r2SCAN run on IrTa2Ti2 in I4/mmm finished: field gradient Vzz (Ir) = -23.9 ×10²¹ V/m², field gradient's asymmetry (Ir) = 0.00, quadrupole coupling size (Ir) = 471 MHz, highest NQR line (Ir) = 236 MHz
r2SCAN run on Cu6IrZn10 in P-31m finished: field gradient Vzz (Ir) = 9.12 ×10²¹ V/m², field gradient's asymmetry (Ir) = 0.00, quadrupole coupling size (Ir) = 180 MHz, highest NQR line (Ir) = 90.0 MHz
r2SCAN run on AgAuZr in Imm2, gold-197 Mössbauer spectra finished: quadrupole splitting (Au) = 0.56 mm/s, field gradient Vzz (Au) = 4.76 ×10²¹ V/m², field gradient's asymmetry (Au) = 0.80
r2SCAN run on Ge2IrPt in Pmc2_1, iridium-193 Mössbauer spectra finished: quadrupole splitting (Ir) = 2.14 mm/s, field gradient Vzz (Ir) = 13.2 ×10²¹ V/m², field gradient's asymmetry (Ir) = 0.55
r2SCAN run on La3Pt8Au in R3m finished: field gradient Vzz (Au) = -3.80 ×10²¹ V/m², field gradient's asymmetry (Au) = 0.00, quadrupole coupling size (Au) = 50.3 MHz, highest NQR line (Au) = 25.2 MHz
r²SCAN+SOC run on CoCu4Pt5 in P4/mmm finished: orbital moments (spins along c, Co) = 0.081 μB, orbital moments (spins along a, Co) = 0.040 μB
r²SCAN with HSE06 band edges run on CoO6Sr2Ta in Fm-3m, point defect W(Ta), in the growth that favours it most (remark: further charges may be stable) finished: formation energy with Fermi level at valence band top (charge +1) = -2.12 eV, formation energy with Fermi level at valence band top (charge 0) = 1.15 eV
r²SCAN+U+rVV10 run on Cl6LiMo in P1 finished: energy of formation = -1.2 eV per atom
r2SCAN run on Nb2WAu in Cmmm finished: field gradient Vzz (Au) = 14.4 ×10²¹ V/m², field gradient's asymmetry (Au) = 0.83, quadrupole coupling size (Au) = 191 MHz, highest NQR line (Au) = 106 MHz
r²SCAN+U+rVV10 run on Cl3FFe2 in C2/m finished: Curie Weiss temperature = 8.4 K, slowest magnon speed = 0.30 km/s
r²SCAN with HSE06 band edges run on Ca3Ti2O7 in Cmc21, Ti on Ca's site, site 8b at 0.19 0.24 0.08 (remark: further charges may be stable) finished: transition level below conduction band (+2/+1) = 0.16 eV
r2SCAN run on amorphous Al0.8Si0.2O0.97N0.42/GaN insulator-semiconductor interface (remark: a learned potential made the glass) finished: insulator density = 2.935 g/cm³, insulator's optical permittivity = 3.067
HSE06 run on glassy Nb2O5, point defect Co(Nb) (remark: this method failed its lab check; a learned potential made the glass) finished: standard deviation over sites of the transition level above valence band (-2/-3) = 0.22 eV
HSE06+SOC run on CoCuS4Zr in Imma finished: undoped Seebeck coefficient with scattering by density of states (600 K) = -580 μV/K, undoped Seebeck coefficient with scattering by density of states (900 K) = -316 μV/K
r2SCAN run on Ir4ScSn6 in I-42m finished: field gradient Vzz (Ir) = -4.38 ×10²¹ V/m², field gradient's asymmetry (Ir) = 0.74
r²SCAN with HSE06 band edges run on AsNbO5 in P4/n (remark: only lower bounds) finished: n type limit below conduction band = 0.38 eV
r2SCAN run on LaMnN2 in C2 finished: volume = 15 Å³ per atom
r2SCAN run on NiPd3 in Pmm2 finished: electrons per atom (filled shells, Ni 3d) = 8.6, band centre from the Fermi level (filled shells, Ni 3d) = -2.20 eV, electrons per atom (filled shells, Pd 4d) = 9.3, band centre from the Fermi level (filled shells, Pd 4d) = -2.74 eV
r2SCAN run on amorphous Ni52W36N12 (remark: a learned potential made the glass; the density missed its lab check) finished: Young's modulus = 151.266 GPa, mean coordination by solid-angle shells = 10.916, mean bond length by solid-angle shells = 2.564 Å
r2SCAN run on Ga4Ir2Sr3 in C2/m finished: field gradient Vzz (Ir) = -8.65 ×10²¹ V/m², field gradient's asymmetry (Ir) = 0.92, quadrupole coupling size (Ir) = 171 MHz, highest NQR line (Ir) = 96.7 MHz
r²SCAN with HSE06 band edges run on MgCd3O4 in Pmmm, Gd on Cd's site, site 2t at 0.5 0.5 0.24, in the growth that favours it most (remark: further charges may be stable; Its formation energy is below zero at every Fermi level, so either the crystal takes up this defect in bulk, or a competing phase that would limit it isn't listed) finished: formation energy with Fermi level in mid gap = -0.88 eV
r2SCAN run on Au2Ga2Sr in I4/mmm finished: field gradient Vzz (Au) = 3.42 ×10²¹ V/m², field gradient's asymmetry (Au) = 0.00
r²SCAN+U run on CrPO4 in Imma, O and P on each other's sites, charge: 0 (remark: ends as another defect, in which an exchanged atom lies far from the site that it was given) finished: energy to exchange two nearby atoms = 11.47 eV
r²SCAN+SOC run on MnPtF6 in R-3 finished: orbital moments (spins along [−0.13 0.26 1], Mn) = -0.004 μB, orbital moments (spins along [−0.13 1 −0.05], Mn) = -0.003 μB